Computed values

We ran r2SCAN meta-GGA on B13C2 (R-3m) and found that its average self-force constant of B is 327 N/m and its average self-force constant of C is 536 N/m.

When the strontium gallium tantalum oxide Sr2GaTaO6 (C2/m) (evaluated at temperature T = 600 K) is calculated with r2SCAN meta-GGA, the κ_L along a is 2.5 W/(m·K), the phonon thermal conductivity along b is 2.6 W/(m·K) and the LTC along the c-axis is 2.8 W/(m·K).

Experiment gives BiPdTe (P213) a band gap of 0 eV (cobaltite type, a metal, no gap). When michenerite (BiPdTe) is calculated with r²SCAN+rVV10, the theoretical band gap with SOC is 0.00 eV.

We ran r2SCAN meta-GGA on TlAs2O6 (P-31m) (evaluated at temperature T = 300 K) and found that its median free path ℓ of the phonons that carry heat is 14 nm, its median heat-carrier speed is 2.4 km/s and its median heat-carrier lifetime is 3.8 ps.

We ran r²SCAN + SOC on hole-type charge carriers in uranium titanium niobium oxide UTiNb2O10 (Fddd) (remark: The holes are so heavy that they may hop rather than move in bands, which the calculation assumes) and found that its thermopower at 300 K for a doping level of 1e+18 cm⁻³ is 753 μV/K, its thermopower at 300 K for a doping level of 1e+19 cm⁻³ is 555 μV/K, its thermopower at 300 K for a doping level of 1e+20 cm⁻³ is 357 μV/K and its thermopower at 300 K for a doping level of 1e+21 cm⁻³ is 164 μV/K.

When hole-type charge carriers in Ag2CdSiTe3Se (Cm) is calculated with HSE06 + SOC, the largest ratio of power factor to scattering time at 300 K with a thermopower of at least 100 μV/K in magnitude is 7.7 ×10¹⁰ W/(m K² s).

We ran r2SCAN meta-GGA on intermetallic MoZn6 (Fm-3m) and found that its one-dimensional rms displacement of Mo atoms at 0 K is 0.032 Å and its one-dimensional rms displacement of Zn atoms at 0 K is 0.046 Å.

When the cadmium zinc telluride CdZnTe2 (Cm) is calculated with r²SCAN and r²SCAN+rVV10 (remark: signs depend on the cell's orientation), the electro-optic coefficient r62 is 1.95 pm/V, the electro-optic coefficient r21 is 1.93 pm/V, the electro-optic coefficient r51 is -1.90 pm/V and the electro-optic coefficient r13 is -1.85 pm/V.

When the silver gallium telluride AgGa5Te8 (C2) is calculated with r²SCAN + SOC (remark: The undoped crystal's own electrons and holes change the coefficient by 10 μV/K or more up to 10¹⁸ per cm³ at 300 K, up to 10¹⁹ at 600 K and up to 10²⁰ at 900 K, and the second set's often at heavier doping and lower temperature too. Those values, of which some even have their sign reversed, hang on the gap, and on giving electrons and holes the same relaxation time. r2SCAN usually makes a gap too narrow. HSE06 gives these bands a gap of 0.56 eV), the 300 K thermoelectric power (TEP) without doping is -195 μV/K, the 600 K thermoelectric power (TEP) without doping is -139 μV/K and the 900 K thermoelectric power (TEP) without doping is -119 μV/K.

We ran r²SCAN+rVV10 on Mn2PS6 (P-31m) (evaluated at temperature T = 600 K) and found that its median free path ℓ of the phonons that carry heat is 30 nm, its median heat-carrier speed is 3.7 km/s and its median heat-carrier lifetime is 7.2 ps.

When hole-type charge carriers in BiPdSbO6 (P-31c) is calculated with r²SCAN + SOC (remark: The undoped crystal's own electrons and holes change the coefficient by 10 μV/K or more up to 10¹⁸ per cm³ at 900 K, and the second set's often at heavier doping and lower temperature too. Those values hang on the gap, and on giving electrons and holes the same relaxation time. r2SCAN usually makes a gap too narrow. HSE06 gives these bands a gap of 2.10 eV), the thermopower at 900 K for a doping level of 1e+18 cm⁻³ is 724 μV/K, the thermopower at 900 K for a doping level of 1e+19 cm⁻³ is 582 μV/K, the thermopower at 900 K for a doping level of 1e+20 cm⁻³ is 384 μV/K and the thermopower at 900 K for a doping level of 1e+21 cm⁻³ is 184 μV/K.

When the silver zinc iodide Ag2ZnI4 (Pmn2_1) is calculated with r²SCAN and r²SCAN+rVV10, the static dielectric constant κ is 6.

We ran r2SCAN meta-GGA on the yttrium scandium sulfide YScS3 (Pnma) and found that its rms displacement of S along the a axis at 298 K is 0.088 Å, its b-axis RMS displacement of S at 298 K is 0.105 Å and its u_rms,∥c(S, 298 K) is 0.096 Å.

We ran r²SCAN+U on LiSrNiF6 (P-31c) and found that its vibrational free energy at 50 K is 50 meV/atom, its vibrational free energy at 100 K is 47 meV/atom, its vibrational free energy at 200 K is 35 meV/atom, its vibrational free energy at 298 K is 13 meV/atom, its vibrational free energy at 600 K is -93 meV/atom and its vibrational free energy at 1000 K is -290 meV/atom.

When La4N2Se3 (C2/c) is calculated with HSE06 hybrid DFT, the ε_∞ is 6.44, the refractive index n is 2.54, the refractive index anisotropy (Δn) is 0.065, the sub-gap reflectivity R is 0.189 and the electronic polarizability volume is 34.9 Å³ per formula unit.

When the silver copper aluminum oxide AgCuAl2O4 (P-6m2) is calculated with r2SCAN meta-GGA (remark: signs depend on the cell's orientation), the ionic contribution to the electro-optic coefficient r22 is 0.09 pm/V.

Measurements on Ca3Al2Ge3O12 (Ia-3d) find a density of 4.37 g/cm³ (garnet, powder, buoyancy in n-octane). We ran r2SCAN meta-GGA on Ca3Al2Ge3O12 garnet and found that its E_hull is 0.0 meV/atom, its E_coh per atom is 5.74 eV atom⁻¹ and its calculated density is 4.36 g/cc.

When Ba2Si3O8 (P21) is calculated with r2SCAN meta-GGA, the second-order elastic constant C11 is 97.7 GPa, the second-order elastic constant C12 is 36.9 GPa, the second-order elastic constant C13 is 53.6 GPa, the second-order elastic constant C22 is 106 GPa, the second-order elastic constant C23 is 32.2 GPa and the second-order elastic constant C33 is 117 GPa.

We ran r2SCAN meta-GGA on the titanium phosphide Ti7P4 (C2/m) and found that its average volume per atom is 15 A^3/atom.

When negative charge carriers (e⁻) in strontium magnesium chromium nitride SrMg2CrN4 (Pmn2_1) is calculated with HSE06 + SOC, the thermopower at 900 K for a doping level of 1e+18 cm⁻³ is -837 μV/K, the thermopower at 900 K for a doping level of 1e+19 cm⁻³ is -638 μV/K, the thermopower at 900 K for a doping level of 1e+20 cm⁻³ is -440 μV/K and the thermopower at 900 K for a doping level of 1e+21 cm⁻³ is -243 μV/K.

We ran HSE06 + SOC on negative charge carriers (e⁻) in barium calcium selenide Ba3CaSe4 (Cmmm) and found that its maximum power factor divided by relaxation time at 300 K is 9.4 ×10¹⁰ W/(m K² s), its maximum power factor divided by relaxation time at 600 K is 28 ×10¹⁰ W/(m K² s) and its maximum power factor divided by relaxation time at 900 K is 51 ×10¹⁰ W/(m K² s).

We ran r2SCAN meta-GGA on Mg4As2O (I4/mmm) and found that its electron Fröhlich coupling constant is 0.937, its electron polaron binding energy E_p is 39 meV, its m*_pol (electron) is 0.35 m_0 and its average longitudinal optical (LO) phonon energy is 41 meV.

We ran r2SCAN meta-GGA on the copper chromium sulfide CuCrS2 (R3m) (evaluated at temperature T = 300 K) and found that its frequency below which phonons contribute 50% of κ_L is 47 1/cm and its frequency below which phonons contribute 90% of κ_L is 183 1/cm.

When the zinc beryllium telluride ZnBeTe2 (Pmc2_1) is calculated with r²SCAN+rVV10, the rms displacement of Te along the a axis at 298 K is 0.097 Å, the b-axis RMS displacement of Te at 298 K is 0.096 Å and the u_rms,∥c(Te, 298 K) is 0.090 Å.